Computed values

CdAg<sub>4</sub>MgLi<sub>2</sub> (R-3m), In substituting for Cd (InCd), 1 in 4 | GGA-PBE | D(E) averaged from about 0.4 eV below to about 0.4 eV above E<sub>F</sub>: 0.310 states/eV per atom